Task: estimate the rev-vdW-DF2 result for Ru(C2H5)Cl3/RuAl(110) with mixed Al/Ru termination.
Answer: nearest-neighbour Ru_ads–Al_surf distance 2.32 angstrom, d_min(Ru_ads-Ru_surf) 2.81 angstrom, nearest-neighbour C_ads–Ru_surf distance 2.33 angstrom, nearest-neighbour H_ads–Ru_surf distance 1.75 angstrom, nearest-neighbour Cl_ads–Ru_surf distance 2.37 angstrom and intra-adsorbate Ru–C bond length 2.09 angstrom